DFT results

formula  system  theory  remark  initial-state O 1s core-level shift (CLS) from the mean O binding energy in the defect-free film [eV]  initial-state chemical shift of the O 1s XPS binding energy from the same atom's defect-free value [eV]
amorphous InGaZnO4 (cooled at 270 K/ps)  O atom (bonded to 1 In, 1 Ga and 2 Zn; 3.67 Å from the defect) at an O vacancy (charge 0; the missing O was bonded to 1 In and 2 Zn; nearest metals Zn at 1.7 Å, Zn at 1.7 Å, In at 2.5 Å, Ga at 3.6 Å and Zn at 3.6 Å)  DFT (r2SCAN)  not checked against measurements; a learned potential made the glass; with the core hole its sign may differ  -0.01  -0.10